First-principles data

Compound & Symmetry & Case & Functional & Remark & Result \\
\hline
GdRu4Sn6 & I-42m & Sb substituting for Sn (site 1 of 2), 8.33% Sb & HSEsol & - & density of states within about 0.4 eV of the Fermi energy 0.361 states/eV per atom; spin polarization near the Fermi level -1.98 %; net spin magnetic moment per cell 14.2 μ_B; largest atomic spin magnetic moment 7.125 μ_B \\
ordered TaW0.5Mo0.5Se4 & No. 1 & - & r2SCAN+rVV10 & - & density of states within about 0.4 eV of the Fermi energy 0.456 states/eV per atom \\
infinite-layer CaCuO2 & - & - & PBEsol & - & density of states within about 0.4 eV of the Fermi energy 0.187 states/eV per atom \\
YbHg & Pm-3m & neutral Yb vacancy, 32-atom cell & optPBE-vdW & doubtful & density of states within about 0.4 eV of the Fermi energy 0.575 states/eV per atom \\
NbMo3S4Se4 & No. 187 & - & optB88-vdW & - & density of states within about 0.4 eV of the Fermi energy 0.229 states/eV per atom \\
La3CoAl3Sn2 & P31m & - & HSE06 & doubtful: the average over energy may be far from the value at the Fermi level itself, and can even change the other way & density of states within about 0.4 eV of the Fermi energy 0.314 states/eV per atom \\
Ca3Pd7Ag2 & C2/m & neutral Ca vacancy (16-fold site), 36-atom cell & r2SCAN & - & density of states within about 0.4 eV of the Fermi energy 0.449 states/eV per atom \\
Mg5Y & No. 155 & neutral interstitial C (C_{i}), periodic cell with 24 atoms & HSE06 & - & density of states within about 0.4 eV of the Fermi energy 0.460 states/eV per atom \\